First-principles data

With r²SCAN, we obtain for Ni2Pt3Zn (P4/mmm) a Ni 3d projected DOS at the Fermi level (states/eV per Ni atom) of 1.28, a Pt 5d projected DOS at the Fermi level (states/eV per Pt atom) of 0.44 and a Zn 3d projected DOS at the Fermi level (states/eV per Zn atom) of 0.012.
Calculations on monoclinic C12H14N2O (P21) with r2SCAN+rVV10 yield a formation enthalpy of -0.11 eV atom⁻¹.
With r²SCAN, we obtain for Nd4Si3S12 (R3c) a B/G ratio of 2.98, a longitudinal wave velocity of 4.60 km s⁻¹, a S-wave velocity V_S of 2.21 km s⁻¹, a Debye velocity of 2.49 km s⁻¹, a Debye temperature θ_D of 263 K and a κ_min of 0.63 W/(m K).
With r2SCAN+rVV10, we obtain for C25H30Ag2B2F8N10O2 (P1) a per-atom electron population of the occupied Ag(4d) states of 9.8, a centroid of the occupied Ag 4d PDOS (E_VBM = 0) of -1.93 eV, a per-atom electron population of the occupied B(2p) states of 0.8, a centroid of the occupied B 2p PDOS (E_VBM = 0) of -7.26 eV, a per-atom electron population of the occupied C(2p) states of 2.7 and a centroid of the occupied C 2p PDOS (E_VBM = 0) of -5.74 eV.
Calculations on monoclinic intermetallic KPt2Pb2 (C2/m) with r²SCAN yield an average Bader volume per K atom of 21.3 Å³, an average Bader volume per Pt atom of 27.0 Å³ and an average Bader volume per Pb atom of 29.8 Å³.
With r²SCAN, we obtain for rhombohedral intermetallic CaZn17Al (R3m) an unscreened Drude plasma frequency ħω_p of 5.05 eV, a minimum principal-axis bare plasma energy ħω_p,min of 4.99 eV, an energy of the lowest plasmon mode of 12.02 eV, a LSPR quality factor −ε′/ε″ (λ = 633 nm) of 0.77, a solar energy absorption of an opaque layer of 21 % and a visible light transmittance of a 10 nm film of 12 %.
Calculations on tetragonal intermetallic Ag9ZnGa2 (P4/mmm) with r²SCAN yield an absorption cross section per particle volume (C_abs/V) for a small sphere immersed in water, 400 to 700 nm of 29 μm²/μm³ and an absorption cross section per particle volume (C_abs/V) for a small sphere immersed in water, 700 to 1350 nm of 1.3 μm²/μm³.
With r²SCAN, we obtain for SrMg5Sn2 (Immm) an absorption cross section per particle volume (C_abs/V) for a small sphere immersed in water, 400 to 700 nm of 10 μm²/μm³ and an absorption cross section per particle volume (C_abs/V) for a small sphere immersed in water, 700 to 1350 nm of 3.4 μm²/μm³.
With r2SCAN+rVV10, we obtain for C8H8Br2CoN2S2 (C2/c) a mean net atomic charge of N from Bader analysis of -1.29 e, a mean net atomic charge of H from Bader analysis of 0.28 e, a mean net atomic charge of Co from Bader analysis of 0.95 e, a mean net atomic charge of C from Bader analysis of 0.08 e, a mean net atomic charge of S from Bader analysis of -0.03 e and a mean net atomic charge of Br from Bader analysis of -0.61 e.
Calculations on MgCd5P2Cl6 (P-3m1) with r2SCAN+rVV10 yield a formation enthalpy of -1.13 eV atom⁻¹.
Calculations on orthorhombic Sr3GeS4 (Pmm2) with r2SCAN+rVV10 yield an elastic stiffness constant C11 of 95.1 GPa, an elastic stiffness constant C12 of 14.3 GPa, an elastic stiffness constant C13 of 46.0 GPa, an elastic stiffness constant C22 of 113 GPa, an elastic stiffness constant C23 of 18.6 GPa and an elastic stiffness constant C33 of 92.0 GPa.
With r2SCAN+U, we obtain for triclinic potassium sodium neptunium bromide (KNaNp2Br8) (P-1) a centroid of the occupied Br 4p PDOS (E_VBM = 0) of -2.38 eV.
Calculations on trigonal lanthanum nitride (La3N2) (P-3m1) with r2SCAN+rVV10 yield an imaginary part of the interband dielectric function at 3 eV of 4.3 and an imaginary part of the interband dielectric function at 5 eV of 5.9.
Calculations on tetragonal Ti2MnPdPt2Al2 (P-4m2) with r²SCAN yield a Mn-projected spin moment magnitude from a calculation with spin-orbit coupling of 3.28 μ_B.
With r²SCAN, we obtain for Sc2Ir5AlSi2 (P4/mbm) an atomic volume of 15.1 A^3/atom.
Calculations on monoclinic titanium copper phosphide (Ti27CuP16) (Cm) with r²SCAN yield a per-atom electron population of the occupied Ti(3d) states of 3.0, an occupied Ti 3d band center relative to the Fermi level of -1.84 eV, a per-atom electron population of the occupied Cu(3d) states of 9.6, an occupied Cu 3d band center relative to the Fermi level of -4.00 eV, a per-atom electron population of the occupied P(3p) states of 3.9 and an occupied P 3p band center relative to the Fermi level of -4.17 eV.
With r²SCAN, we obtain for Zr10AuBi6 (P-31m) an atomic volume of 23.3 A^3/atom.
Calculations on monoclinic intermetallic Sc4Cu2In5 (P2/m) with r²SCAN yield a mean net atomic charge of Sc from Bader analysis of 1.47 e, a mean net atomic charge of Cu from Bader analysis of -1.22 e and a mean net atomic charge of In from Bader analysis of -0.69 e.
Calculations on orthorhombic lanthanum copper germanide (LaCuGe3) (Cmmm) with r²SCAN yield a bandwidth of hyperbolic dispersion of 0.00 eV and a mean ε2 over 800–2500 nm (interband only, no Drude term) of 41.
With r²SCAN, we obtain for monoclinic LaUO2(CN2) (Cm) an E(VB) − E(VB−1) in the spin channel of the valence-band maximum of 0.01 eV.
With r²SCAN, we obtain for orthorhombic scandium cobalt germanide (ScCoGe) (Pnma) a per-atom electron population of the occupied Ge(4p) states of 3.3 and an occupied Ge 4p band center relative to the Fermi level of -3.28 eV.
Calculations on trigonal InRhSbO6 (P-31c) with r²SCAN yield an O quadrupolar coupling constant C_Q (absolute value) of 6.55 MHz and a frequency of the uppermost O NQR line of 1.96 MHz.
With r2SCAN+rVV10, we obtain for monoclinic rubidium neptunium plutonium selenide (Rb3NpPu2Se6) (C2/m) an average Bader volume per Rb atom of 28.7 Å³, an average Bader volume per Np atom of 22.4 Å³, an average Bader volume per Pu atom of 22.1 Å³ and an average Bader volume per Se atom of 38.2 Å³.
With r2SCAN+U+rVV10, we obtain for monoclinic C4H6NiO6 (P21/c) an elastic stiffness constant C11 of 51.8 GPa, an elastic stiffness constant C12 of -0.9 GPa, an elastic stiffness constant C13 of 14.9 GPa, an elastic stiffness constant C22 of 15.6 GPa, an elastic stiffness constant C23 of 15.0 GPa and an elastic stiffness constant C33 of 68.3 GPa.